| Crystal | Space group | Case | Method | Remark | Density of states within about 0.2 eV of the Fermi level [states/eV per atom] |
|---|---|---|---|---|---|
| ScNbGa2Sb2 (010) surface | Amm2 | d_slab = 7.9 Å | DFT (PBE) | doubtful | 0.705 |